Calculated properties

Task: estimate the rev-vdW-DF2//r²SCAN+rVV10 result for the reaction O-Mn(iPr-amd)* + H2O → O-Mn(OH)* + HiPr-amd (co-reactant's ligand exchange; following O-H* + Mn(iPr-amd)2 → O-Mn(iPr-amd)* + HiPr-amd; the grafted Mn is bonded to one O and one OH of the surface; iPr-amd = N,N'-diisopropylacetamidinato) on silanol-terminated SiO2(101) in the α-cristobalite structure, αOH = 4.9 OH/nm² (single silanols only) (surface supercell of 1.63 nm²) (remark: r2SCAN+rVV10 missed its lab check on barriers; a higher saddle may lie on the way; a lower path may exist; the saddle may be that of another motion).
Answer: activation barrier (from the adsorbed state) 0.66 eV, transition-state energy (relative to the separated reactants) -0.12 eV, reverse barrier (from the adsorbed products) 0.88 eV and overall barrier (largest rise from any state to a later one, desorption included) 1.58 eV

Task: estimate the r²SCAN+rVV10 result for the etch step I2(g) → I (on the site's neighbour I) + I (on the site's neighbour Si), with the surface's Si-Si (the named bond) parted (the first reaction of I2 near the Si-Si chain bond of (*Si)(*SiH)SiI2; once the site has reacted with 1 HI) on Si(110) surface with each topmost Si atom bonded to one H atom (in-plane cell area of 1.25 nm²) (remark: this method missed its lab check on barriers; a barrierless path may exist; a lower path may exist; another bond may react more easily).
Answer: activation barrier (from the adsorbed state) 1.24 eV, transition-state energy (relative to the separated reactants) 0.62 eV and reverse barrier 0.64 eV

Q: What does RPBE//r²SCAN+rVV10 give for the reaction O-H* + (O)2Zr(NMe2)2* → (O)3Zr(NMe2)* + HNMe2 (later ligand exchange; following O-H* + Zr(NMe2)4 → O-Zr(NMe2)3* + HNMe2 and then O-H* + O-Zr(NMe2)3* → (O)2Zr(NMe2)2* + HNMe2; the grafted Zr is bonded to three O of the surface) on hydroxylated m-HfO2(001) with 7.6 bridging OH per nm² (simulation cell of area 1.06 nm²) (remark: r2SCAN+rVV10 missed its lab check on barriers; may be largely strain)?
A: The activation barrier is 0.20 eV, the reverse barrier (from the adsorbed products) is 1.34 eV and the overall barrier (largest rise from any state to a later one, desorption included) is 0.22 eV.

Task: estimate the RPBE//r²SCAN+rVV10 result for the etch step (*Ge)(*GeH)2GeF + HF(g) + HF(g) → (*GeH)2GeF2 + *GeH + HF(g) (HF breaking the Ge-Ge back bond, with a second HF as the proton's relay) on Ge(110) surface with each topmost Ge atom bonded to one H atom (in-plane cell area of 1.36 nm²) (remark: r2SCAN+rVV10 missed its lab check on barriers; the relay never takes the proton).
Answer: activation barrier (from the adsorbed state) 1.89 eV, transition-state energy (relative to the separated reactants) 1.41 eV and reverse barrier (from the adsorbed products) 1.41 eV

Task: estimate the rev-vdW-DF2//r²SCAN+rVV10 result for the reaction N-H* + SiMe(OMe)3 → N-SiMe(OMe)2* + MeOH (first ligand exchange) on β-Si3N4(0001) slab with 6.0 NH2 and 6.0 NH surface sites per nm² (simulation cell of area 1.50 nm²) (remark: r2SCAN+rVV10 missed its lab check on barriers; a higher saddle may lie on the way).
Answer: activation barrier (from the adsorbed state) 1.06 eV, transition-state energy (relative to the separated reactants) 0.45 eV, reverse barrier (from the adsorbed products) 0.61 eV and overall barrier (largest rise from any state to a later one, desorption included) 1.06 eV

Q: What does r²SCAN+rVV10 give for the etch step Cl(g) → Cl (on the site's own Ge), with none of the surface's bonds parted, though Ge-Ge is stretched to 3.0 Å (the first reaction of Cl• near the Ge-Si dimer bond of (*Ge)2(*SiCl)GeCl) on Si0.5Ge0.5(100)-(2×1), with one Cl on each dimer atom (at a site where one Ge atom starts bonded to Cl at 2.16, Ge at 2.44, Ge at 2.45, Si at 2.47 Å, 1.22 nm² cell) (remark: this method missed its lab check on barriers; another bond may react more easily; its electronic state is in doubt; one random arrangement of the alloy; semilocal DFT tends to lower or remove radicals' barriers; the etchant has already bound at the start; the saddle may be that of another motion)?
A: The activation barrier (from the start of the path) is 0.30 eV.